Calculated properties

compound  symmetry  case  functional  remark  N(E) within ~0.2 eV of EF [states/eV per atom]
Mo3RuCN  Imm2, #44  +1% uniaxial strain along [100]  LDA  doubtful: the average over energy may be far from the value at the Fermi level itself, and can even change the other way  0.689